Calculated properties

According to r2SCAN+rVV10, Ag2ReICl5 (Imma) has a calculated minimum vertical gap between the valence and conduction bands of 0.75 eV. According to r2SCAN+U, BaFe2O4 (barium monoferrite) (I-4) has a calculated minimum vertical gap between the valence and conduction bands of 3.34 eV. According to DFT-HSE06, LiBeOF (P-3m1) has a calculated minimum vertical gap between the valence and conduction bands of 9.71 eV. When BeSO4 (tetragonal, I-4) is measured, the density is 2.5 g/cm³ (298 K). According to DFT-HSE06, BeSO4 (anhydrous beryllium sulfate) (Cc) has a calculated minimum vertical gap between the valence and conduction bands of 8.87 eV, a calculated density of 2.37 g/cc and a decomposition energy ΔEd (compound minus competing phases) of -203 meV per atom. At the DFT-HSE06 level, KTlSe2 (I-4m2) shows a calculated minimum vertical gap between the valence and conduction bands of 1.20 eV. According to DFT-HSE06, Mn3Fe2Se6 (P31m) has a calculated minimum vertical gap between the valence and conduction bands of 1.75 eV. According to DFT-r2SCAN, trigonal diyttrium dioxide sulfide has a calculated minimum vertical gap between the valence and conduction bands of 3.76 eV. According to DFT-HSE06, Mg5Fe2H12 (Cm) has a calculated minimum vertical gap between the valence and conduction bands of 2.41 eV. At the HSEsol level, Ba3SiTeS4 (Pnma) shows a calculated minimum vertical gap between the valence and conduction bands of 3.23 eV, a calculated fundamental gap including spin–orbit effects of 3.08 eV, a calculated density of 4.52 g/cc and a decomposition energy ΔEd (compound minus competing phases) of -6 meV per atom. According to DFT-HSE06, TlAlF4 (thallium tetrafluoroaluminate) (P4/mbm) has a calculated minimum vertical gap between the valence and conduction bands of 5.45 eV. Experimentally, MnO2 (β, P42/mnm) has a band gap of 0.26 eV. At the r2SCAN+U level, MnO2 (manganese(IV) oxide) (C2/m) shows a calculated minimum vertical gap between the valence and conduction bands of 2.04 eV. At the DFT-HSE06 level, Ba3Er4O9 (R3) (remark: 4f levels left out) shows a calculated minimum vertical gap between the valence and conduction bands of 5.07 eV.